DFT results

Crystal & System & Functional & Remark & per-cell infrared absorption intensity for light polarized normal to the surface [km/mol] \\
\hline
(101) surface of α-cristobalite SiO2 with 4.9 Q³ silanols/nm² & band of the Si-O stretch of OH bonded to Si (the lower in wavenumber of 2 such; one mode per cell) at the reacting site after the step O-SiH2I* + H2O → O-SiH2(OH)* + HI (earlier: SiH2I2 binds at O-H and loses I as HI), 1.6 nm² supercell & r²SCAN+rVV10 & not checked against measurements; the product may have lower forms & 15 \\